Computed values

Compound & Space group & Case & Theory & Result \\
\hline
Ag & Fm-3m & at 6 GPa & optB88-vdW & N(E) within ~0.2 eV of E_F 0.264 states/eV per atom; mean carrier speed at the Fermi energy 14.36 10⁵ m/s \\
SiSn & P3m1 & - & DFT (PBE) & N(E) within ~0.2 eV of E_F 0.169 states/eV per atom \\